Computed values

Compound; Space group; System; Method; Remark; Result
α-cristobalite SiO2(101) slab bearing 4.9 single silanols (≡Si-OH) per square nanometer of surface; -; "band of the Si-O stretch of OH bonded to Si (mixed with the motion of the slab's own bonds; the higher in wavenumber of 2 such; one mode per cell) at the reacting site before the step O-Hf(C5H5)(NMe2)2* → O-HfH(C5H5)(NMe2)* + MeN=CH2 (earlier: HfCp(NMe2)3 binds at O-H and loses NMe2 as HNMe2), slab model with a cell area of 1.6 nm²"; rev-vdW-DF2; not checked against measurements; infrared band strength per cell for out-of-plane polarisation 57 km/mol
clean Cu(111) surface; -; "C atom (in C5O5W; bonded to O and W; one of 3 alike) of reacted W(CO)6 (split into C5O5W (on Cu) and CO (on Cu)), areal coverage of 1.14 per square nanometer"; RPBE ΔSCF on r2SCAN+rVV10 geometries; "its lab check passed, but had no case like this; other products may be lower"; binding energy Eb of the carbon 1s level with respect to the Fermi energy after calibration to one experimental line 285.84 eV
the reaction Ti(CH3)2* → Ti(CH2)(CH3)* + H* on N/Ti-terminated TiN(100); -; -; RPBE//rev-vdW-DF2; this method puts whole depositions too far uphill; reaction energy with each species adsorbed separately 0.97 eV
AlIr; No. 221; free-standing 0.64 nm thick (110) film, 3 atomic planes, ordered array of 7.9 Cl adatoms per nm² on the upper surface; PBEsol on rescaled r2SCAN geometries; this method missed its lab check on elements' work functions; WF (avg. of top and bottom faces) 5.17 eV